{"compound": "reaction RhCp(CO)2(g) + 10 HCOOH(g) → Rh(s) + 17 CO(g) + 15/2 H2(g) + 5 H2O(g)", "method": "optB88-vdW//rev-vdW-DF2", "remark": "this method missed its lab check, putting depositions too far uphill", "ΔE_rxn (electronic) [eV]": 15.71, "Gibbs free energy change at 200 °C for gaseous reactants and products each at 1 bar [eV]": 0.73, "Gibbs free energy change at 300 °C for gaseous reactants and products each at 1 bar [eV]": -1.88, "Gibbs free energy change at 400 °C for gaseous reactants and products each at 1 bar [eV]": -4.49}
{"compound": "aqueous [Ga(C5HF6O2)(H2O)4]²⁺", "system": "octahedral, singlet, ligand bound by 2 carbonyl O; ligand, in any protonation state: hexafluoroacetylacetonate", "method": "B3LYP-D4/C-PCM with 12 explicit outer waters", "mean bond length from Ga to the ligand's carbonyl O [Å]": 1.995, "d_avg(Ga–OH₂) [Å]": 1.996, "hydrogen-bond number N_HB (donor: solute, acceptor: outer waters)": 8, "number of hydrogen bonds accepted from outer-sphere water molecules": 0.00}
{"compound": "gaseous NbO(NH2)3", "system": "name: triamidooxoniobium", "method": "ωB97X-D3(BJ)", "remark": "a structure keeps a stray imaginary mode", "ZPE [eV]": 2.124}
{"compound": "molecular O2 trapped interstitially in an amorphous In/Ga/Zn oxide, In:Ga:Zn = 2:1:1", "method": "HSE06 (relaxed in HSE06)", "remark": "a learned potential made the glass; not checked against measurements, and a related check on crystals missed", "standard deviation among sites neighboring voids of the 0/-2 charge-state transition level [eV]": 0.29, "standard deviation among sites neighboring voids of the 0/-1 charge-state transition level [eV]": 0.34, "standard deviation among sites neighboring voids of the -1/-2 charge-state transition level [eV]": 0.38}
{"compound": "oxygen vacancy in amorphous In–Zn–O (In:Zn = 5:1)", "system": "sample-averaged", "method": "HISS + transition-state theory with r²SCAN prefactors", "remark": "a learned potential made the glass; not checked against measurements", "E_a from an Arrhenius fit of the defect diffusivity over 100–400 °C, charge state +2 [eV]": 1.34}
{"compound": "NH3 on 4H-SiC(0001) terminated by one H atom per surface Si atom", "system": "intact molecule, surface coverage 1.02 nm^-2", "method": "RPBE-D3//r²SCAN+rVV10", "remark": "not checked against measurements", "adsorption energy (negative if bound) [eV]": -0.12}
{"compound": "polar orthorhombic (space group No. 29) Hf0.5Zr0.5O2 with Sc on 6.25% of cation sites, compensating V_O on 1.56% and uncompensated V_O on 1.56% of O sites", "system": "stress-free, one Hf15Zr15Sc2O62 SQS, homogeneous ferroelectric reversal, oxygen shifting across the cation planes via the Pbcm phase", "method": "r²SCAN+rVV10", "remark": "not checked against measurements", "ferroelectric switching energy barrier [meV per formula unit]": 149.9, "end-point energy difference of the switching path (final minus initial) at fixed dopant arrangement [meV per formula unit]": 8.1, "spontaneous polarisation along c, taken as half the switched charge [μC cm⁻²]": 66.6}
{"compound": "clean (100) surface of tungsten", "system": "one impact of a neutral 15 eV He atom, normally incident, aimed 1.36 Å from a top-layer W atom and 1.23 Å from one 1.5 Å deep, substrate temperature 0 K, depths relative to the highest substrate atom, negative above it", "method": "r²SCAN molecular dynamics", "remark": "one trajectory, not a mean", "E_kin,proj(t = 16.3 fs) [eV]": 6.44, "E_kin,proj(t = 17.7 fs) [eV]": 3.45, "E_kin,proj(t = 27.6 fs) [eV]": 6.62, "E_kin,proj(t = 36.8 fs) [eV]": 12.14, "E_kin,proj(t = 42.1 fs) [eV]": 13.21, "E_kin,proj(t = 49.8 fs) [eV]": 13.45}